First-principles data

At the ωB97X-D3(BJ) level, gaseous CoMe(CO) (name: carbonyl(methyl)cobalt) shows a shortest central atom–ligand distance d(Co–C) of 1.833 Å, a maximum Co–C distance (central atom to ligand) of 1.983 Å and a θ(C–Co–C) of 179 degrees.

According to ωB97X-D3(BJ), gaseous Co(allyl)(CO)3 (name: (allyl)tricarbonylcobalt) has a shortest central atom–ligand distance d(Co–C) of 1.784 Å, a maximum Co–C distance (central atom to ligand) of 2.065 Å, a smallest C–Co–C bond angle of 97 degrees, a widest angle at cobalt between two Co–C bonds of 107 degrees, a smallest C-Co-allyl angle of 109 degrees and a largest C-Co-allyl angle of 118 degrees.

At the PBE0-D3(BJ) level, gaseous Co(EtCp)2 (remark: a ground state's spin is unsure) shows a shortest Co-C distance, centre to ligand of 2.072 Å, a longest Co–C coordination distance at the Co center of 2.134 Å, a q(Co) of the central atom, IAO of 0.92 e and a net atomic charge of the central cobalt atom by Bader partitioning of 0.74 e.

According to ωB97X-D3(BJ), gaseous Co(allyl)(CO)2⁻ (doublet, anion of: (allyl)dicarbonylcobalt) has a shortest central atom–ligand distance d(Co–C) of 1.753 Å, a maximum Co–C distance (central atom to ligand) of 2.130 Å, a θ(C–Co–C) of 114 degrees, a smallest C-Co-allyl angle of 116 degrees and a largest C-Co-allyl angle of 122 degrees.

At the ωB97X-D3(BJ) level, gaseous CoCp(CO)(PH3)⁻ (doublet, anion of: carbonyl(cyclopentadienyl)(phosphine)cobalt) shows a shortest central atom–ligand distance d(Co–C) of 1.766 Å, a maximum Co–C distance (central atom to ligand) of 2.297 Å, a cobalt–phosphorus distance of 2.170 Å, a ∠(C–Co–Cp_cent) of 138 degrees, an angle between the Co–C and Co–P bonds of 95 degrees and a Cg–Co–P angle (Cg = Cp ring centroid) of 127 degrees.

According to ωB97X-D3(BJ), gaseous CoMe(CO)2⁻ (doublet, anion of: dicarbonyl(methyl)cobalt) has a shortest central atom–ligand distance d(Co–C) of 1.767 Å, a maximum Co–C distance (central atom to ligand) of 2.042 Å, a smallest C–Co–C bond angle of 95 degrees and a widest angle at cobalt between two Co–C bonds of 135 degrees.

At the ωB97X-D3(BJ) level, gaseous CoCp(CNMe) (name: (cyclopentadienyl)(methyl isocyanide)cobalt) shows a shortest central atom–ligand distance d(Co–C) of 1.853 Å, a maximum Co–C distance (central atom to ligand) of 2.237 Å and a ∠(C–Co–Cp_cent) of 140 degrees.

According to PBE0-D3(BJ), gaseous CoEt(CO)4 has a shortest Co-C distance, centre to ligand of 1.775 Å, a longest Co–C coordination distance at the Co center of 2.073 Å, a q(Co) of the central atom, IAO of 0.68 e and a net atomic charge of the central cobalt atom by Bader partitioning of 0.61 e.